DFT results

Ru₂Al₃ (I4/mmm, No. 139), yttrium diffusing by the vacancy mechanism, substitutional on the Ru site, paired with a Ru vacancy, chemical potentials limited by the elemental phases or spontaneous vacancy formation, competing compounds neglected | PBEsol on r2SCAN geometries (remark: the same calculation in r2SCAN missed its lab check; an upper bound; diffusion in real samples may be far faster) | Ru-rich activation energy for diffusion via equilibrium vacancies: 4.88 eV | Al-rich activation energy for diffusion via equilibrium vacancies: 3.20 eV
bare C54-TiSi2(001), C atom (in C5H5; bonded to H and 2 C, and to Ti of the surface; one of 5 alike) of reacted HfCp(NMe2)3 (split into C6H18HfN3 (on Si and Ti) and C5H5 (on Ti)), coverage 0.64 per nm² | r2SCAN ΔSCF on r2SCAN+rVV10 geometries (remark: its lab check passed, but had no case like this; the thin slab distorts; the surface is metastable, as it has a lower form; other products may be lower) | BE(C 1s) relative to the Fermi edge with single-line experimental calibration: 284.48 eV
orthorhombic Sb₂Se₃, lithium dopant on an antimony site (LiSb), substituting at Wyckoff site 4c with 6 Se around it at a mean 2.95 Å, best-case growth environment for doping, Li at -2.17 eV and Sb at -0.71 eV versus their elemental reservoirs | r2SCAN+rVV10 with HSE06 band edges (remark: not checked against measurements) | formation energy (charge 0, Fermi level at VBM): 0.81 eV | formation energy (charge -1, Fermi level at VBM): 1.52 eV | formation energy (charge -2, Fermi level at VBM): 1.56 eV | formation energy ΔEf with the Fermi level at the center of the bandgap: 0.14 eV
4H-SiC (space group P6₃mc) in which O replaces 2.78% of the Si atoms (1.3×10²¹ cm⁻³), ordered neutral dopant array, h-type site with 4 carbon neighbours, undoped r2SCAN cell, mirror (m) site symmetry, no spin-orbit coupling | DFT-r2SCAN (remark: not checked against measurements; another form is close in energy, and other methods may prefer it) | shift ΔE of the lowest CBM-derived majority-spin level upon doping: 0.092 eV | spectral weight of the lowest sublevel of the split conduction band edge (majority spin): 64 % | energy shift upon doping of the second-lowest majority-spin level of the split conduction band minimum: 0.316 eV | spectral weight of the second-lowest CBM-derived level (majority spin): 26 %